crystal, case, theory, remark, harmonic wavenumber [cm-1]
a-SiO2 (4.1 OH/nm²), "gain peak (mostly the O-H stretch of hydrogen-bonded OH bonded to Si; the lower in wavenumber of 2 such) in the infrared difference spectrum (after less before, reacting groups only, field normal to the surface, 20 cm-1 line width) of the step O-H* + O-Hf(OH)3* → (O)2Hf(OH)2* + H2O (earlier: HfCl4 binds at O-H and loses Cl as HCl, then H2O replaces the grafted group's Cl with OH, releasing HCl (three times)), cell area 1.5 nm²", r2SCAN+rVV10, "such values missed their lab check in r2SCAN+rVV10; one small patch, and a learned potential made the glass; the product may have lower forms", 3245